With r²SCAN, we obtain for an additional O atom in a-W<sub>2</sub>C (averaged over cells, most stable site half occupied in equilibrium with ideal triplet O<sub>2</sub> gas) (remark: not checked against measurements; a most stable site has a host atom moved to another place, and a lower one may have been missed; a learned potential made the glass) a log₁₀(p/bar) of the gas at 25 °C of -74.6, a log₁₀(p/bar) of the gas at 100 °C of -57.6 and a log₁₀(p/bar) of the gas at 400 °C of -27.7.
With PBEsol on rescaled r2SCAN geometries, we obtain for an additional Cl atom in a-Al<sub>60</sub>Ti<sub>40</sub> (averaged over cells, 50% occupancy of the most stable site in equilibrium with ideal Cl<sub>2</sub> gas) (remark: not checked against measurements; a site's energy may be too low, if the glass itself settled; a most stable site has a host atom moved to another place, and a lower one may have been missed; the glass itself settled at a site, which makes this unsure; a learned potential made the glass) a log₁₀(p/bar) of the gas at 25 °C of -20.6, a log₁₀(p/bar) of the gas at 100 °C of -14.6 and a log₁₀(p/bar) of the gas at 400 °C of -4.1.